Simulation summary

- a-In–Ga–Zn–O with cation ratio In:Ga:Zn = 1:1:2, Ga atom (bonded to 4 O; 3.03 Å from the defect) at interstitial H (charge -1; as a hydroxyl; nearest metals Ga at 2.5 Å, Zn at 2.8 Å, In at 2.9 Å, Ga at 3.0 Å and Zn at 3.3 Å): DFT-r2SCAN (remark: such values missed their lab check; a learned potential made the glass; metals trap two of the electrons, and in HSE06 such forms are almost never as stable as charge +1; includes a lasting rearrangement of the glass) C_Q(⁷¹Ga) -12.9 MHz, EFG asymmetry parameter η 0.77